At the HSE06 (partly with r²SCAN force constants) + T-matrix and Boltzmann transport level, the W_{In} defect in zinc blende InP (defect density 1e20 cm-3, +1 charge state, 2 unpaired spins, electron-phonon scattering not included) (remark: the same calculation in r2SCAN missed its lab check on dopants that give free carriers; the defect's scattering is probably a little low; leaves out scattering by the defect's spin or reorientation) shows a phonon thermal conductivity degradation (T = 300 K) of 47 % and a Δ(1/κ) at 300 K of 12 m K/kW.
According to PBEsol (partly with r²SCAN force constants) + T-matrix and Boltzmann transport, the B_{Ge} defect in zinc blende GeSi (ordered model, q = -1, n_def = 1×10²⁰ cm⁻³, without phonon-carrier scattering) (remark: the same calculation in r2SCAN missed its lab check on dopants that give free carriers; the real, disordered material conducts heat much less well) has a phonon thermal conductivity degradation (T = 300 K) of 39 % and a Δ(1/κ) at 300 K of 5.8 m K/kW.
At the PBEsol (partly with r²SCAN force constants) + T-matrix and Boltzmann transport level, the P_{i} defect in sapphire (Al2O3) (+3 charge state, 1 × 10²⁰ defects per cm³, excluding scattering by free carriers, isotropic average) (remark: the same calculation in r2SCAN missed its lab check on dopants that give free carriers; the defect's scattering is probably a little low) shows a phonon thermal conductivity degradation (T = 300 K) of 30 % and a Δ(1/κ) at 300 K of 12 m K/kW.
According to PBEsol (partly with r²SCAN force constants) + T-matrix and Boltzmann transport, the Co_{C} defect in 4H-SiC (P6_3mc, no. 186) (polytype 4H, site C(k), defect charge +1, Co relaxed off-site (akin to interstitial + adjacent vacancy), defect density 1e20 cm^-3, scattering by free carriers excluded, direction-averaged) (remark: the same calculation in r2SCAN missed its lab check on dopants that give free carriers; the defect's scattering is probably a little low; from a small supercell, whose images affect the defect strongly; rough, as a distortion around the defect is nearly unstable) has a phonon thermal conductivity degradation (T = 300 K) of 72 % and a Δ(1/κ) at 300 K of 6.1 m K/kW.
At the PBEsol (partly with r²SCAN force constants) + T-matrix and Boltzmann transport level, the N_{i} defect in cubic BAs (F-43m, no. 216) ([defect] = 1×10²⁰ cm⁻³, q = -1, ignoring scattering from mobile carriers) (remark: the same calculation in r2SCAN missed its lab check on dopants that give free carriers; from a small supercell, whose images affect the defect strongly; rough, as an atom is too loosely held to be harmonic; rough, as it relaxed to another structure than r2SCAN's; that move may be an artifact of one k-point; rough, as its distortion may be an artifact of one k-point) shows a phonon thermal conductivity degradation (T = 300 K) of 85 % and a Δ(1/κ) at 300 K of 4.5 m K/kW.
At the HSE06 (partly with r²SCAN force constants) + T-matrix and Boltzmann transport level, the Si_{i} defect in BN (F-43m, no. 216) (neutral charge state, defect density 1×10²⁰ cm⁻³) (remark: the same calculation in r2SCAN missed its lab check; from a small supercell, whose images affect the defect strongly) shows a phonon thermal conductivity degradation (T = 300 K) of 73 % and a Δ(1/κ) at 300 K of 3.0 m K/kW.
At the PBEsol (partly with r²SCAN force constants) + T-matrix and Boltzmann transport level, the B_{Be} defect in wurtzite BeO (1E20 defects/cm3 of charge -1, B relaxes away from the ideal site, no phonon scattering by carriers, direction-averaged) (remark: the same calculation in r2SCAN missed its lab check on dopants that give free carriers; the defect's scattering is probably a little low) shows a phonon thermal conductivity degradation (T = 300 K) of 61 % and a Δ(1/κ) at 300 K of 4.2 m K/kW.
At the HSE06 (partly with r²SCAN force constants) + T-matrix and Boltzmann transport level, H on As's site in zinc-blende GaAs (F-43m) (charge +2, H relaxed off the site, no free-carrier scattering, 1e20 defects/cm³) (remark: the same calculation in r2SCAN missed its lab check on dopants that give free carriers; the defect's scattering is probably a little low; rough, as an atom is too loosely held to be harmonic) shows a phonon thermal conductivity degradation (T = 300 K) of 68 % and a Δ(1/κ) at 300 K of 45 m K/kW.
According to r²SCAN + T-matrix and Boltzmann transport, the Pb_{Al} defect in 2H-AlN (-1 charge state, 1 × 10²⁰ defects per cm³, excluding scattering by free carriers, isotropic average) (remark: this method missed its lab check on dopants that give free carriers; the defect's scattering is probably a little low) has a phonon thermal conductivity degradation (T = 300 K) of 73 % and a Δ(1/κ) at 300 K of 8.0 m K/kW.
According to PBEsol (partly with r²SCAN force constants) + T-matrix and Boltzmann transport, P on O's site in beta-Ga2O3 (C2/m) (threefold (two tetrahedral Ga neighbors) O site, charge -1, P relaxed off the site, no free-carrier scattering, 1e20 defects/cm³, averaged over directions) (remark: the same calculation in r2SCAN missed its lab check on dopants that give free carriers; the defect's scattering is probably a little low; probably a little high, from the phonon mesh) has a phonon thermal conductivity degradation (T = 300 K) of 22 % and a Δ(1/κ) at 300 K of 17 m K/kW.
According to HSE06 (partly with r²SCAN force constants) + T-matrix and Boltzmann transport, the Mg_{Hf} defect in monoclinic HfO2 (-2 charge state, 1 × 10²⁰ defects per cm³, excluding scattering by free carriers, isotropic average) (remark: the same calculation in r2SCAN missed its lab check on dopants that give free carriers; the defect's scattering is probably a little low; the host's anharmonic force constants fit less well than usual) has a phonon thermal conductivity degradation (T = 300 K) of 16 % and a Δ(1/κ) at 300 K of 15 m K/kW.
At the PBEsol (partly with r²SCAN force constants) + T-matrix and Boltzmann transport level, the Mo_{Zn} defect in zincite (ZnO) (+4 charge state, 1 × 10²⁰ defects per cm³, excluding scattering by free carriers, isotropic average) (remark: the same calculation in r2SCAN missed its lab check on dopants that give free carriers; the defect's scattering is probably a little low; the change in the bonds probably reaches beyond the atoms calculated; rough, as a distortion around the defect is nearly unstable) shows a phonon thermal conductivity degradation (T = 300 K) of 63 % and a Δ(1/κ) at 300 K of 37 m K/kW.
According to HSE06 (partly with r²SCAN force constants) + T-matrix and Boltzmann transport, the Hf_{In} defect in bixbyite In2O3 (Ia-3, no. 206) (1 × 10²⁰ cm⁻³ defects in the +1 charge state on C2 indium sites, excluding phonon scattering by free carriers) (remark: the same calculation in r2SCAN missed its lab check on dopants that give free carriers; the defect's scattering is probably a little low) has a phonon thermal conductivity degradation (T = 300 K) of 4.0 % and a Δ(1/κ) at 300 K of 3.3 m K/kW.
According to PBEsol (partly with r²SCAN force constants) + T-matrix and Boltzmann transport, the Cl_{C} defect in diamond (C) ([defect] = 1×10²⁰ cm⁻³, q = +1, ignoring scattering from mobile carriers) (remark: the same calculation in r2SCAN missed its lab check on dopants that give free carriers; from a small supercell, whose images affect the defect strongly; the force constants are rough) has a phonon thermal conductivity degradation (T = 300 K) of 80 % and a Δ(1/κ) at 300 K of 1.7 m K/kW.
At the PBEsol (partly with r²SCAN force constants) + T-matrix and Boltzmann transport level, the Ge_{Zn} defect in ZnInGaO4 (R3m, no. 160) (ordered structure, charge state +2, phonon-carrier scattering neglected, defect concentration 1×10²⁰ cm⁻³, directionally averaged) (remark: the same calculation in r2SCAN missed its lab check on dopants that give free carriers; the defect's scattering is probably a little low; the real, disordered material conducts heat much less well; probably a little high, from the phonon mesh) shows a phonon thermal conductivity degradation (T = 300 K) of 14 % and a Δ(1/κ) at 300 K of 6.9 m K/kW.
At the r²SCAN + T-matrix and Boltzmann transport level, the W_{B} defect in c-BP ([defect] = 1×10²⁰ cm⁻³, q = -1, ignoring scattering from mobile carriers) (remark: this method missed its lab check on dopants that give free carriers) shows a phonon thermal conductivity degradation (T = 300 K) of 77 % and a Δ(1/κ) at 300 K of 7.0 m K/kW.
According to r²SCAN + T-matrix and Boltzmann transport, Fe on Ga's site in wurtzite GaN (P63mc) (charge +1, 4 unpaired electrons, no free-carrier scattering, 1e20 defects/cm³, averaged over directions) (remark: this method missed its lab check on dopants that give free carriers; the defect's scattering is probably a little low; leaves out scattering by the defect's spin or reorientation; sensitive to a small gap between the defect's levels) has a phonon thermal conductivity degradation (T = 300 K) of 44 % and a Δ(1/κ) at 300 K of 3.3 m K/kW.
According to r²SCAN + T-matrix and Boltzmann transport, the B_{Ga} defect in zinc blende GaP (F-43m, no. 216) (neutral charge state, defect density 1×10²⁰ cm⁻³) (remark: this method missed its lab check) has a phonon thermal conductivity degradation (T = 300 K) of 41 % and a Δ(1/κ) at 300 K of 6.8 m K/kW.
According to PBEsol (partly with r²SCAN force constants) + T-matrix and Boltzmann transport, H on As's site in zinc-blende AlAs (F-43m) (charge +2, H relaxed off the site, no free-carrier scattering, 1e20 defects/cm³) (remark: the same calculation in r2SCAN missed its lab check on dopants that give free carriers; the defect's scattering is probably a little low) has a phonon thermal conductivity degradation (T = 300 K) of 71 % and a Δ(1/κ) at 300 K of 35 m K/kW.